Computed values

1. BN [F$\bar{4}$3m], vanadium dopant on a boron site, charge -1, spin 3/2, about C3v symmetry, nucleus: B with 4 N at 1.50 to 1.59 Å, 2.57 Å from the atom with the most spin, mean of 3 alike: HSE (remark: in a test radical the isotropic part was over 25% off the all-electron value) smallest-magnitude principal value of the ¹¹B hyperfine tensor 1.61 MHz, middle ¹¹B hyperfine tensor eigenvalue (ordered by magnitude) 1.85 MHz, largest-magnitude principal value of the ¹¹B hyperfine tensor 5.77 MHz, core-polarization correction to the ¹¹B Fermi-contact hyperfine coupling -0.35 MHz